Simulation summary

According to r2SCAN meta-GGA, AuMnNi4 (space group F-43m) has a mean Bader charge (Mn) of 0.93 e, a mean Bader charge (Ni) of -0.09 e and a mean Bader charge (Au) of -0.56 e.

According to r2SCAN+U, Tutton salt Tl2Co(SeO4)2·6H2O has an electrons per atom (filled shells, H 1s) of 0.4, a band centre from the valence band top (filled shells, H 1s) of -7.52 eV, an electrons per atom (filled shells, Se 4p) of 1.4, a band centre from the valence band top (filled shells, Se 4p) of -5.89 eV, an electrons per atom (filled shells, O 2p) of 4.9 and a band centre from the valence band top (filled shells, O 2p) of -3.58 eV.

According to r2SCAN + SOC, Ba6SbP3 (space group P21/m) has a valence spin splitting of 0.00 meV, a valence spin splitting coefficient α of 0.00 eV Å, a conduction spin splitting of 0.00 meV and a conduction spin splitting coefficient α of 0.00 eV Å.

According to r2SCAN+U, Cd2Co3O8 (space group P-1) has a field gradient Vzz (Cd) of -6.27 ×10²¹ V/m² and a field gradient's asymmetry (Cd) of 0.48.

At the r2SCAN meta-GGA level, SnGe4Se5 (space group C2/m) shows a colour CIELAB (L*) of 87, a colour CIELAB (a*) of -5, a colour CIELAB (b*) of 1 and a colour CIELAB (C*) of 5.

According to r2SCAN meta-GGA, Au4MnPd4 (space group I4/mmm) has a net magnetic moment of 0.53 μB/atom.

At the r2SCAN+rVV10 shifted to the HSE06 gap level, C10H20N2O8 (space group Pc) shows a refractive index at 589 nm (along c) of 1.55, a refractive index at 589 nm (along b) of 1.62 and a refractive index at 589 nm (perpendicular to the bc plane) of 1.63.

According to r2SCAN+rVV10, Sr2CaBr6 (space group P42/mnm) has an energy above hull of 46 meV/atom, a cohesive energy of 4.00 eV/atom and a density of 3.50 g/cm³.

At the r2SCAN meta-GGA level, NbRuTi2 (space group P4/mmm) shows an interband ε2 (3 eV) of 22 and an interband ε2 (5 eV) of 11.

At the r2SCAN meta-GGA level, Al9BaCa2 (space group R-3m) shows a width of hyperbolic range of 0.00 eV and a mean interband ε2 from 800 to 2500 nm of 61.

At the r2SCAN + SOC level, AlSb (space group F-43m) shows a valence split off energy of 0.66 eV, a valence spin splitting of 0.00 meV and a conduction spin splitting of 1 meV.

According to r2SCAN meta-GGA, CrIr6Mo (space group P4/mmm) has a nearest neighbours (Cr–Ir) of 2.71 Å, a nearest neighbours (Ir–Ir) of 2.71 Å and a nearest neighbours (Mo–Ir) of 2.71 Å.